Relaxed structures from a DFT study of interstitial O near the interface of SiO2 on 4H-SiC(1-100)

They can include metastable forms and reference structures, such as a clean host or a free molecule. Learned potentials proposed many of the starting structures, and made any amorphous part.

A periodic cell (C160H8O139Si224), relaxed in HSE06:
531
Lattice="12.3112 10.0772 0 -12.3112 10.0772 0 -0.1149 0.7693 25.09" pbc="T T T"
C -7.686 7.19 0.137
Si -4.674 5.171 0.212
Si 4.528 5.278 0.183
C -4.535 7.076 0.211
C 7.756 7.074 0.234
C 4.61 7.193 0.171
H -9.266 10.034 0.178
H 3.043 10.03 0.193
Si -4.687 15.249 0.197
Si 4.547 15.351 0.184
C 1.492 17.256 0.219
Si 1.483 5.296 0.336
C 1.495 7.185 0.26
Si -1.559 15.23 0.343
Si 1.497 15.362 0.301
C -1.57 17.127 0.348
Si -1.552 5.15 0.377
C -1.56 7.043 0.389
Si 3.032 2.786 1.135
Si -9.246 7.76 1.114
Si -6.137 7.772 1.058
Si 3.062 7.764 1.147
Si 6.164 7.771 1.079
Si -6.209 12.768 1.15
Si 3.039 12.86 1.147
C -3.152 14.624 1.133
C -6.234 14.653 1.06
C 6.087 14.656 1.073
Si -3.12 2.701 1.247
Si -0.01 2.652 1.175
C -3.149 4.546 1.151
C -0.003 4.538 1.198
C 3.04 4.678 1.198
Si -3.089 7.761 1.217
Si -0.023 7.763 1.205
Si 9.218 7.76 1.21
C -9.26 9.629 1.199
C -0.069 9.641 1.214
C 3.05 9.632 1.216
C -6.135 9.655 1.172
C -3.109 9.657 1.2
C 6.172 9.656 1.181
C 9.197 9.657 1.196
Si -0.008 12.73 1.169
Si -3.118 12.779 1.24
Si 6.104 12.77 1.159
C -0.003 14.618 1.165
C 3.046 14.756 1.189
Si -0.026 17.837 1.173
C -0.07 19.717 1.201
C 1.536 2.087 2.041
Si -10.804 10.271 2.047
Si -7.712 10.28 2.028
Si 4.599 10.282 2.039
C -7.755 12.178 2.012
C 1.535 12.168 2.044
C 4.56 12.18 2.025
C -1.561 2.081 2.085
Si -4.639 10.27 2.103
Si -1.58 10.267 2.112
Si 1.506 10.274 2.057
Si 7.67 10.269 2.105
Si 10.73 10.264 2.106
C -4.671 12.166 2.077
C -1.56 12.162 2.082
C 7.64 12.165 2.083
Si -6.195 5.219 2.887
Si -3.124 5.215 2.932
Si 6.114 5.217 2.882
C -6.157 7.119 2.858
C 3.058 7.139 2.933
C 6.15 7.117 2.87
Si -3.124 15.292 2.919
Si -0.021 15.28 2.943
C -0.021 17.18 2.936
C 3.06 17.218 2.91
Si -0.022 5.203 2.965
Si 3.051 5.252 2.96
C -3.099 7.11 2.963
C -0.02 7.103 2.96
Si 3.051 15.331 2.951
C -3.095 17.187 2.957
Si -1.563 2.705 3.844
Si 1.519 2.707 3.823
C -4.662 4.596 3.812
C -1.578 4.592 3.828
C 4.591 4.6 3.812
Si -4.644 7.738 3.819
Si -1.559 7.734 3.848
Si 1.518 7.749 3.836
Si 7.669 7.736 3.819
Si -7.704 7.754 3.782
Si 4.607 7.753 3.796
C -10.806 9.635 3.824
C -7.712 9.642 3.808
C 1.505 9.637 3.833
C 4.6 9.641 3.817
Si -7.736 12.787 3.803
Si -4.655 12.786 3.835
Si -1.564 12.784 3.841
Si 1.517 12.787 3.823
Si 4.576 12.789 3.81
Si 7.657 12.785 3.84
C -4.661 14.673 3.805
C -1.576 14.671 3.815
C 1.516 14.677 3.842
C 4.589 14.68 3.812
Si -1.556 17.81 3.839
Si 1.518 17.825 3.819
C 1.518 4.597 3.853
C -4.639 9.626 3.856
C -1.57 9.623 3.865
C 7.674 9.624 3.857
C 10.743 9.621 3.86
Si -0.025 0.185 4.725
C -0.024 2.082 4.715
Si -9.26 10.261 4.701
Si -6.184 10.266 4.712
Si -3.104 10.262 4.74
Si -0.027 10.264 4.729
Si 3.052 10.264 4.706
Si 6.129 10.265 4.715
Si 9.21 10.259 4.739
C -9.262 12.157 4.704
C -6.195 12.159 4.694
C -3.106 12.159 4.72
C -0.025 12.161 4.715
C 3.047 12.16 4.705
C 6.117 12.159 4.697
C 9.206 12.157 4.722
Si -4.65 5.228 5.592
Si -1.572 5.226 5.604
Si 1.509 5.227 5.624
Si 4.591 5.227 5.588
C -7.713 7.126 5.571
C -4.643 7.12 5.594
C -1.564 7.117 5.618
C 1.513 7.121 5.616
C 4.6 7.124 5.58
C 7.671 7.118 5.594
Si -4.649 15.304 5.588
Si -1.571 15.304 5.595
Si 1.507 15.306 5.616
Si 4.589 15.307 5.586
C -1.56 17.194 5.61
C 1.514 17.199 5.604
Si -0.032 2.707 6.486
C -3.105 4.596 6.485
C -0.041 4.597 6.502
C 3.055 4.596 6.498
Si -6.179 7.747 6.474
Si -3.104 7.745 6.494
Si -0.03 7.743 6.508
Si 3.06 7.743 6.487
Si 6.136 7.745 6.475
C -9.264 9.631 6.48
C -6.18 9.634 6.482
C -3.097 9.633 6.507
C -0.029 9.632 6.501
C 3.048 9.632 6.482
C 6.133 9.633 6.483
C 9.217 9.632 6.506
Si -9.267 12.782 6.473
Si -6.186 12.782 6.46
Si -3.101 12.784 6.493
Si -0.034 12.786 6.485
Si 3.043 12.784 6.473
Si 6.126 12.783 6.461
Si 9.212 12.784 6.494
C -6.188 14.669 6.466
C -3.104 14.673 6.481
C -0.041 14.675 6.497
C 3.052 14.675 6.495
C 6.121 14.671 6.466
Si -3.1 17.821 6.491
Si -0.028 17.82 6.502
Si 3.059 17.82 6.481
C -0.027 19.708 6.499
C -7.722 12.155 7.327
C 4.589 12.156 7.324
C -1.558 2.088 7.396
C 1.498 2.079 7.359
Si -10.803 10.262 7.377
Si -7.723 10.26 7.355
Si -4.64 10.265 7.371
Si -1.559 10.268 7.397
Si 1.507 10.263 7.375
Si 4.59 10.261 7.353
Si 7.674 10.264 7.369
Si 10.754 10.266 7.396
C -4.647 12.158 7.352
C -1.56 12.167 7.396
C 1.497 12.158 7.356
C 7.666 12.158 7.35
C -6.169 7.118 8.243
C 6.145 7.116 8.243
Si -6.189 15.302 8.233
Si 6.121 15.303 8.232
Si -3.102 5.229 8.262
Si -0.05 5.226 8.283
Si 3.054 5.223 8.283
C -3.102 7.122 8.269
C -0.039 7.119 8.29
C 3.061 7.117 8.271
Si -3.101 15.306 8.261
Si -0.05 15.304 8.281
Si 3.052 15.301 8.281
C -3.098 17.199 8.267
C -0.037 17.196 8.287
C 3.06 17.195 8.268
Si 1.487 2.697 9.127
C -4.656 4.596 9.091
C 1.489 4.587 9.149
Si -7.691 7.733 9.141
Si -4.638 7.75 9.149
Si 4.621 7.731 9.139
Si 7.676 7.748 9.147
C -7.718 9.616 9.121
C -4.632 9.635 9.141
C 4.596 9.615 9.116
C 7.682 9.633 9.138
Si -7.719 12.782 9.078
Si -4.648 12.786 9.119
Si 1.486 12.776 9.123
Si 4.592 12.783 9.074
Si 7.664 12.786 9.115
C -4.655 14.673 9.093
C 1.487 14.666 9.148
Si -1.558 2.713 9.183
C -1.583 4.605 9.209
C 4.608 4.594 9.165
Si -1.582 7.749 9.184
Si 1.512 7.743 9.152
C -10.81 9.629 9.156
C -1.555 9.639 9.174
C 1.501 9.63 9.152
C 10.759 9.638 9.175
Si -1.559 12.792 9.184
C -1.584 14.683 9.211
C 4.607 14.672 9.162
Si -1.58 17.825 9.184
Si 1.513 17.82 9.153
C -9.259 12.123 9.911
C 3.052 12.123 9.903
C 6.11 12.147 9.946
Si -9.253 10.226 10.011
Si 3.06 10.227 10.002
Si -6.184 10.265 9.988
Si -3.095 10.275 10.041
Si 6.129 10.265 9.982
Si 9.217 10.274 10.038
C -6.203 12.148 9.953
C -3.116 12.158 10.015
C 9.196 12.157 10.011
C -0.014 2.097 10.106
Si -0.023 10.271 10.081
C -0.014 12.176 10.104
Si -0.022 20.347 10.087
Si -4.663 5.236 10.835
Si -4.665 15.312 10.839
Si 1.479 5.234 10.915
C -7.647 7.114 10.926
C -4.633 7.135 10.932
C 1.516 7.125 10.928
C 4.664 7.112 10.922
C 7.679 7.134 10.929
Si 1.479 15.312 10.916
C 1.517 17.203 10.931
Si 4.646 5.219 10.975
Si -1.595 5.257 11.014
C -1.604 7.151 10.991
Si -1.596 15.334 11.019
Si 4.648 15.297 10.972
C -1.603 17.228 10.992
Si -9.278 12.774 11.608
Si 3.035 12.775 11.598
C 3.031 4.585 11.736
C 6.137 9.678 11.745
Si -6.246 12.754 11.705
Si 6.068 12.753 11.695
C 3.033 14.663 11.732
C -3.192 4.565 11.771
Si 3.109 7.695 11.766
Si -6.137 7.808 11.827
Si -0.032 7.763 11.802
Si 6.172 7.806 11.818
C -9.24 9.567 11.797
C 3.074 9.567 11.782
C -6.175 9.681 11.752
C -3.091 9.697 11.828
C 9.219 9.697 11.826
Si -3.103 12.765 11.785
Si 9.209 12.763 11.779
C -6.106 14.627 11.848
C -3.195 14.643 11.78
C 6.208 14.625 11.841
Si -0.033 17.837 11.809
Si 3.11 17.772 11.772
Si -0.014 2.752 11.921
C -0.049 4.649 11.925
Si -3.141 7.821 11.87
C -0.019 9.627 11.876
Si -0.013 12.829 11.92
C -0.048 14.725 11.929
Si -3.143 17.898 11.868
C -0.021 19.702 11.886
Si -7.72 10.281 12.646
Si 4.592 10.279 12.634
C 1.617 12.127 12.645
C -7.798 12.17 12.588
C -4.708 12.201 12.623
C 4.516 12.168 12.57
C 7.603 12.2 12.617
C 1.612 2.049 12.652
C -1.579 2.088 12.703
Si -10.745 10.219 12.7
Si 1.571 10.221 12.679
Si -4.664 10.337 12.656
Si 7.646 10.335 12.652
C -1.577 12.165 12.705
Si -1.55 10.293 12.78
Si 10.755 10.294 12.783
O -3.614 4.942 13.123
O -3.62 15.02 13.134
O 3.279 6.921 13.217
O 3.284 16.997 13.222
O -0.075 7.106 13.303
O -0.076 17.174 13.307
Si 2.983 5.333 13.439
O 6.373 7.506 13.446
Si 2.991 15.407 13.436
O -5.93 7.515 13.456
O -3.349 7.574 13.501
Si -5.161 14.521 13.512
Si 7.158 14.52 13.498
O -3.355 17.65 13.498
Si 0.077 5.513 13.612
Si 0.083 15.581 13.62
H -1.651 2.477 13.728
H -1.646 12.553 13.73
O 2.117 2.53 13.93
O 2.129 12.598 13.925
O -4.997 12.91 13.863
O 7.316 12.91 13.856
H 4.632 9.83 14.039
H -7.676 9.83 14.051
Si -8.555 12.857 14.122
Si 3.769 12.851 14.104
O 1.558 5.25 14.182
O -10.593 9.717 14.237
O -4.704 9.74 14.172
O 1.733 9.711 14.207
O 7.597 9.735 14.167
O 1.569 15.319 14.181
O 3.991 4.404 14.318
Si -4.66 8.115 14.329
Si 7.639 8.109 14.318
O 4.006 14.474 14.303
O -1.49 9.829 14.351
O 10.793 9.838 14.357
O -5.665 5.116 14.834
O -0.924 5.115 14.813
O -0.898 15.174 14.835
O -5.69 15.183 14.851
O -8.137 12.165 15.493
O 4.22 12.153 15.463
O 2.793 7.737 15.735
Si 1.768 9.002 15.654
Si 1.718 19.069 15.682
O 2.733 17.795 15.76
O 7.617 7.845 15.912
O -4.663 7.863 15.926
Si -1.126 9.43 15.882
Si -1.165 19.512 15.889
O 0.239 8.55 15.961
O 0.185 18.608 15.953
Si 6.101 15.245 16.349
O -1.294 3.118 16.443
Si -0.976 4.703 16.375
O -7.257 6.405 16.388
Si -0.956 14.793 16.407
Si -6.2 15.219 16.382
O 5.072 6.386 16.475
O -1.311 13.217 16.509
O -2.353 8.694 16.599
O 9.893 8.75 16.613
O 2.304 10.097 16.733
Si -8.344 7.507 16.801
Si 3.982 7.51 16.827
O -10.069 10.063 16.793
O -0.821 10.729 16.77
O 11.501 10.719 16.779
Si -8.119 12.902 16.934
Si 4.223 12.904 16.896
O 5.501 13.864 16.939
O -6.82 13.842 16.967
O 2.967 3.86 17.141
O 0.451 4.936 17.147
O -2.188 5.463 17.106
O -7.717 9.011 17.05
O 4.631 9.003 17.087
O 2.972 13.911 17.067
O -2.155 15.6 17.112
O -4.9 5.316 17.23
Si -3.805 8.388 17.236
Si 8.441 8.402 17.229
O 0.476 15.003 17.18
O -4.862 15.332 17.232
Si -0.615 2.053 17.452
Si -0.612 12.125 17.474
O 0.937 2.428 17.683
Si -8.74 10.114 17.73
Si 3.607 10.138 17.704
O 0.947 12.486 17.674
Si 1.527 3.926 17.848
Si 1.563 13.973 17.832
O 7.681 9.678 17.945
O -8.157 11.618 17.93
O 4.211 11.632 17.905
Si -3.533 5.566 17.998
O -4.508 9.68 17.978
Si -3.507 15.657 18.002
O 3.23 7.103 18.208
O 3.311 17.135 18.22
O -3.644 7.172 18.33
O -3.694 17.262 18.318
O -1.269 2.177 18.913
O -1.227 12.209 18.955
O -3.485 4.407 19.146
O -9.07 9.518 19.208
O 3.198 9.594 19.176
O -3.402 14.504 19.153
O 1.765 4.306 19.397
O 1.892 14.305 19.378
Si -8.759 7.953 19.548
Si 3.311 8.014 19.546
Si -4.244 10.267 19.503
Si 7.837 10.306 19.47
O -2.683 9.831 19.631
O 9.409 10.004 19.672
O 7.698 11.966 19.744
O -4.37 11.925 19.771
O -7.208 7.795 19.931
O 0.204 18.199 19.904
O 4.772 7.736 20.159
Si -3.715 13.388 20.315
Si 8.466 13.368 20.293
O -0.613 8.183 20.367
O 6.868 9.383 20.436
O -1.151 18.158 20.373
Si -1.09 2.189 20.516
O 2.061 7.628 20.459
O -5.21 9.411 20.526
Si -1.002 12.252 20.555
O 2.572 17.488 20.696
Si -1.631 9.394 20.77
Si 10.439 9.511 20.788
Si 1.164 4.339 20.894
Si 1.326 14.329 20.888
O -2.501 2.775 21.039
O 0.12 3.111 21.047
Si -6.096 8.127 21.043
O 11.456 10.739 21.04
O 0.251 13.137 21.041
O 0.38 5.753 21.071
Si 0.605 7.358 21.084
Si 6.056 8.089 21.062
O -0.784 10.74 21.099
O -2.365 12.937 21.092
O 0.617 15.77 21.103
Si 1.012 17.331 21.068
O 6.927 6.728 21.24
O -5.273 6.757 21.296
O -4.505 14.311 21.431
O 7.752 14.301 21.446
O 2.394 4.136 21.965
O -2.631 8.961 21.954
O 9.472 9.102 22.001
O 2.534 14.113 21.976
Si -4.479 5.669 22.202
Si -4.518 15.774 22.162
O -3.023 6.406 22.417
O -6.899 8.367 22.421
O -3.092 16.568 22.359
O 5.46 8.355 22.531
O 0.697 18.009 22.487
O 0.628 7.901 22.591
Si -2.921 7.891 23.095
O 2.931 8.98 23.146
Si -2.985 18.022 23.09
O -9.373 9.042 23.158
Si 2.727 4.51 23.506
Si 2.793 14.545 23.513
Si -7.825 8.941 23.593
Si 4.468 8.939 23.636
Si 1.406 18.889 23.632
O -4.989 5.476 23.739
Si 1.404 8.794 23.668
O -11.577 10.304 23.682
O 0.767 10.304 23.709
O -7.299 10.488 23.736
O -5.001 15.577 23.713
O 4.078 5.42 23.765
O 4.967 10.499 23.764
O 4.133 15.464 23.776
O 1.449 5.425 23.93
O -4.308 8.233 23.922
O -4.646 10.98 23.883
O -1.81 10.952 23.917
O 7.643 10.991 23.886
O 10.486 10.968 23.912
O 1.508 15.476 23.898
O 7.97 8.258 23.961
H -1.626 15.583 24.023
O -1.677 18.227 24.032
H -1.604 5.499 24.06
O -1.657 8.139 24.08
Si -0.336 1.047 24.579
O 2.854 3.266 24.58
Si -0.323 11.116 24.588
Si -6.12 11.197 24.572
Si 6.171 11.199 24.58
Si -3.229 11.29 24.627
Si 9.065 11.296 24.625
O 2.882 13.315 24.601
O -0.09 2.661 24.786
O -0.084 12.731 24.785
O -6.342 12.802 24.762
O 5.958 12.806 24.772
O -3.221 12.909 24.832
O 9.078 12.915 24.836
